Computed values

r2SCAN meta-GGA gives an O vacancy with added Cl near the interface of orthorhombic Hf0.5Zr0.5O2(100) on amorphous SiO2 (in o-Hf<sub>0.5</sub>Zr<sub>0.5</sub>O<sub>2</sub>, 0.7 Å away from interface 1) (remark: one site in one model; the same calculation in HSE06 missed its lab check) a transition level above valence band of orthorhombic Hf0.5Zr0.5O2 (+1/0) of 4.38 eV.